Calculated properties

Q: What does hybrid DFT (HSE06) give for monoclinic Ba₂LaNbO₆ (C2/m)?
A: The computed widest gap near the Fermi level is 4.615 eV and the computed gap between filled and empty levels is 4.615 eV.

Q: What does hybrid DFT (HSE06) give for a (11-20)-oriented trigonal Ti₂AgCu₃ surface (P3m1) (4.0 Å slab)?
A: The work function is 3.8 eV.